Computed values

Within PBEsol on rescaled r2SCAN geometries, decohesion at a (111) layer of scandium atoms substituting for cobalt in CoSi2 (Fm-3m, cubic) (fluorite (C1) structure, 2.05 Sc atoms/nm², i.e. 1 per 4 primitive cells of the cleavage plane, no net charge in the cell, fracture between atomic planes separated by 1.53 Å, both surfaces terminated by Si) (remark: not checked against measurements) is found to have a segregation energy per Sc atom from the bulk to the relaxed fracture surface (negative for an embrittler) of -1.82 eV, a relative change in relaxed work of separation with respect to the pure crystal of -17.4 % and an ideal work of separation to form two relaxed surfaces of 2.82 J/m2.